First-principles data

crystal	theory	ΔH of reaction at 298 K [kJ mol⁻¹]
homogeneous gas reaction B(CH<sub>3</sub>)<sub>3</sub> + F → B(CH<sub>2</sub>)(CH<sub>3</sub>)<sub>2</sub> + HF (abstraction by F)	CCSD(T)//ωB97X-D3(BJ)	-165.9